Computed values

| compound | method | shortest C-H bond length [Å] | longest C–H bond distance [Å] | shortest C-N bond length [Å] | longest C–N bond distance [Å] | C-C distance [Å] |
|---|---|---|---|---|---|---|
| gaseous CH3CH2NCH2 | PBE0-D3(BJ) | 1.090 | 1.10 | 1.260 | 1.44 | 1.52 |